Computed values

Q: What does transition-state theory on HSE06-D3(BJ)//r²SCAN+rVV10 give for the reaction Si2H5* → SiH2* + SiH3* (decomposition of an adsorbed fragment; the group's SiH3 moves to a surface Ge atom that is three or more bonds from its site, and its Si atom bonds to a surface Ge atom that is two bonds from its site) at the two atoms of one dimer (Ge-Si2H5 and Ge-H) on otherwise clean Si(001)-(2×1) with a Ge top layer (2.36 nm² simulation cell) (remark: r2SCAN+rVV10 missed its lab check on barriers; a lower path may exist; a state with two lone dangling bonds may have a lower, spin-polarized form)?
A: The log10[k(400 °C)/s⁻¹] is -5.0, the log10[k(600 °C)/s⁻¹] is -0.9, the log10[k(800 °C)/s⁻¹] is 1.6 and the log10[k(1000 °C)/s⁻¹] is 3.3.

Q: What does transition-state theory on ωB97M-V//r²SCAN+rVV10 with a CCSD(T) cluster correction give for the reaction BCl3(g) + H* → BCl2* + HCl(g) (exchange with a surface group; the two bonds swap partners) at a surface Si atom on (2×1) phase of H-covered Si(001) (2.36 nm² simulation cell) (remark: not checked against measurements)?
A: The log k (base 10, s⁻¹) referenced to the adsorbed state, T = 800 °C is 4.5.

Task: estimate the transition-state theory on ωB97M-V//r²SCAN+rVV10 with a CCSD(T) cluster correction result for the reaction NH2* → NH* + H* (decomposition of an adsorbed fragment; the group's H moves to a surface Si atom that is two bonds from its site) at two neighbouring top atoms (Si-NH2 and bare Si) on otherwise hydrogen-covered 4H-SiC(0001) (0.98 nm² simulation cell) (remark: r2SCAN+rVV10 missed its lab check on barriers).
Answer: log10[k(1100 °C)/s⁻¹] 6.0, log10[k(1350 °C)/s⁻¹] 7.0 and log10[k(1600 °C)/s⁻¹] 7.8

Task: estimate the transition-state theory on r²SCAN+rVV10 result for the reaction Bi (second layer) + Si (top layer) → Bi (top layer) + Si (second layer) (direct exchange between the top two layers; the two bonded atoms swap places directly, with no adatom or vacancy to help) on clean silicon (001) 2×1 surface under an equibiaxial in-plane strain of −1.5% (2.29 nm² simulation cell) (remark: not checked against measurements).
Answer: log10 of the rate constant in s⁻¹ from an intermediate at 400 °C 9.1, log10 of the rate constant in s⁻¹ from an intermediate at 600 °C 10.1, log10 of the rate constant in s⁻¹ from an intermediate at 800 °C 10.7 and log10 of the rate constant in s⁻¹ from an intermediate at 1000 °C 11.1

Task: estimate the transition-state theory on rev-vdW-DF2//r²SCAN+rVV10 result for the reaction O-H* + Si(nPr)Cl3 → O-Si(nPr)Cl2* + HCl (first ligand exchange) on alpha-cristobalite SiO2 (101) surface, single silanol coverage 4.9 /nm² (1.63 nm² simulation cell) (remark: r2SCAN+rVV10 missed its lab check on barriers; a higher saddle may lie on the way).
Answer: log k (base 10, s⁻¹) referenced to the adsorbed state, T = 300 °C 3.9 and log k (base 10, s⁻¹) referenced to the adsorbed state, T = 400 °C 5.0

Task: estimate the transition-state theory on rev-vdW-DF2//r²SCAN+rVV10 result for the etch step *OH + *OH → *O + H2O(g) (H2O forming from OH and a neighbouring OH; once the site has reacted with 2 HF) on bare tetragonal SrTiO3(001), TiO2-ended (1.21 nm² cell) (remark: not checked against measurements; the initial surface may have a lower form; the products lie above the transition state).
Answer: lg(k/s⁻¹) for passage over the barrier at 25 °C 0.8, lg(k/s⁻¹) for passage over the barrier at 250 °C 6.0 and lg(k/s⁻¹) for passage over the barrier at 600 °C 8.7

Task: estimate the transition-state theory on HSE06-D3(BJ)//r²SCAN+rVV10 result for the reaction H* + H* → H2(g) (recombinative desorption) at two bonded surface atoms (Ga-H and N-H) on otherwise clean Al0.5Ga0.5N(10-10) surface (1.27 nm² simulation cell) (remark: r2SCAN+rVV10 missed its lab check on barriers; one random arrangement of the alloy).
Answer: log10[k(700 °C)/s⁻¹] 1.0, log10[k(900 °C)/s⁻¹] 3.2 and log10[k(1100 °C)/s⁻¹] 4.7

Q: What does transition-state theory on HSE06-D3(BJ)//r²SCAN+rVV10 with a ωB97M-V cluster correction give for the reaction SiHCl3(g) → SiHCl2* + Cl* (dissociative adsorption) at the two atoms of one dimer (bare Ge and bare Ge) on otherwise hydrogen-covered Si0.75Ge0.25(001)-(2×1) surface, epitaxially strained to the Si lattice parameter (−1.0%) (2.36 nm² simulation cell) (remark: r2SCAN+rVV10 missed its lab check on barriers; one random arrangement of the alloy)?
A: The log k (base 10, s⁻¹) referenced to the adsorbed state, T = 800 °C is 9.3 and the log k (base 10, s⁻¹) referenced to the adsorbed state, T = 1000 °C is 9.7.

Task: estimate the transition-state theory on HSE06-D3(BJ)//r²SCAN+rVV10 result for the ligand transfer O* + COF2 → O-COF* + F*, which hands F to a top Zn atom (originally bonded to 3 O) on bare wurtzite ZnO(10-10) (1.34 nm² cell) (remark: not checked against measurements).
Answer: common logarithm of the elementary-step rate constant in s⁻¹ at 150 °C, referenced to the adsorbed state 9.6, common logarithm of the elementary-step rate constant in s⁻¹ at 250 °C, referenced to the adsorbed state 10.2 and common logarithm of the elementary-step rate constant in s⁻¹ at 350 °C, referenced to the adsorbed state 10.6

Task: estimate the transition-state theory on r²SCAN+rVV10 result for the reaction N-SiCl3* + NH3 → N-SiCl2(NH2)* + HCl (co-reactant's ligand exchange; following N-H* + SiCl4 → N-SiCl3* + HCl; the grafted Si is bonded to one NH of the surface) on β-Si3N4(0001) bearing 6.0 NH2 groups and 6.0 NH groups per nm² (1.50 nm² simulation cell) (remark: this method missed its lab check on barriers; the products lie above the transition state).
Answer: log k (base 10, s⁻¹) referenced to the adsorbed state, T = 300 °C 9.7 and log k (base 10, s⁻¹) referenced to the adsorbed state, T = 400 °C 10.2

Q: What does transition-state theory on r²SCAN+rVV10 give for the reaction Ge-H* + AlMe2(OiPr) → Ge-AlMe(OiPr)* + CH4 (ligand exchange on a hydrogen-ended surface) on H-saturated Ge(100)-(2×1) dimer surface, one H per dimer atom (1.28 nm² simulation cell) (remark: not checked against measurements)?
A: The log k (base 10, s⁻¹) referenced to the adsorbed state, T = 100 °C is 0.4, the log k (base 10, s⁻¹) referenced to the adsorbed state, T = 200 °C is 3.1, the log k (base 10, s⁻¹) referenced to the adsorbed state, T = 300 °C is 4.8 and the log k (base 10, s⁻¹) referenced to the adsorbed state, T = 400 °C is 6.0.

Q: What does transition-state theory on RPBE//r²SCAN+rVV10 give for the reaction NH3(g) → NH2* + H* (dissociative adsorption; NH2 goes to the Ga atom and H to the N atom) at two bonded surface atoms (bare Ga and bare N) on clean GaN:In (10-10) (one In on the closest like outermost-layer site not bonded to the site of interest) (1.32 nm² simulation cell) (remark: r2SCAN+rVV10 missed its lab check on barriers; the adsorbed state is at another site)?
A: The log k (base 10, s⁻¹) referenced to the adsorbed state, T = 700 °C is 9.3, the log k (base 10, s⁻¹) referenced to the adsorbed state, T = 900 °C is 10.0 and the log k (base 10, s⁻¹) referenced to the adsorbed state, T = 1100 °C is 10.5.

Task: estimate the transition-state theory on HSE06-D3(BJ)//r²SCAN+rVV10 result for the reaction H* + H* → H2(g) (recombinative desorption) at the two atoms of one dimer (Si-H and Si-H) on Si(001)-(2×1)-H surface, one P atom located just below the surface reaction site (2.36 nm² simulation cell) (remark: r2SCAN+rVV10 missed its lab check on barriers; its electronic state is in doubt).
Answer: log10[k(400 °C)/s⁻¹] -2.9, log10[k(600 °C)/s⁻¹] 1.0, log10[k(800 °C)/s⁻¹] 3.5 and log10[k(1000 °C)/s⁻¹] 5.2

Task: estimate the transition-state theory on r²SCAN+rVV10 result for the reaction OH* + aniline → NHPh* + H2O (surface group's replacement) on hydroxylated α-Al2O3(0001), with 15.3 bridging OH per nm² (1.37 nm² cell) (remark: not checked against measurements; a higher saddle may lie on the way; a lower path may exist; the product isn't quite the equation's; the products lie above the transition state).
Answer: log k (base 10, s⁻¹) referenced to the adsorbed state, T = 100 °C -24.2, log k (base 10, s⁻¹) referenced to the adsorbed state, T = 200 °C -16.3, log k (base 10, s⁻¹) referenced to the adsorbed state, T = 300 °C -11.1 and log k (base 10, s⁻¹) referenced to the adsorbed state, T = 400 °C -7.5

Task: estimate the transition-state theory on r²SCAN+rVV10 result for the reaction O-H* + MoF6 → O-MoF5* + HF (first ligand exchange) on hydroxylated m-HfO2(-111) with 2.3 terminal and 2.3 bridging OH groups per nm² (1.31 nm² simulation cell) (remark: this method missed its lab check on barriers; other bonds change too).
Answer: log k (base 10, s⁻¹) referenced to the adsorbed state, T = 100 °C 2.3, log k (base 10, s⁻¹) referenced to the adsorbed state, T = 200 °C 4.7, log k (base 10, s⁻¹) referenced to the adsorbed state, T = 300 °C 6.2 and log k (base 10, s⁻¹) referenced to the adsorbed state, T = 400 °C 7.3

Task: estimate the transition-state theory on r²SCAN+rVV10 result for the etch step *AlH + *H → AlH2(g) (the Al is an adatom, and takes H from the terrace) on Al(111) with 0.9 H/nm² on the terrace (in-plane supercell area: 1.10 nm2) (remark: not checked against measurements; the products lie above the transition state; the saddle may be that of another motion).
Answer: log10 of the rate constant of crossing the barrier in s⁻¹ from the start of the path, 25 °C 10.8 and log10 of the rate constant of crossing the barrier in s⁻¹ from the start of the path, 250 °C 12.0

Q: What does transition-state theory on r²SCAN+rVV10 give for the reaction SiHCl3(g) → SiHCl2* + Cl* (dissociative adsorption; SiHCl2 goes to the Si atom and Cl to the Ga atom) at the two atoms of one dimer (bare Si and bare Ga) on otherwise H-saturated Si(001)(2×1) (2.36 nm² simulation cell) (remark: this method missed its lab check on barriers)?
A: The log k (base 10, s⁻¹) referenced to the adsorbed state, T = 800 °C is 9.8 and the log k (base 10, s⁻¹) referenced to the adsorbed state, T = 1000 °C is 10.1.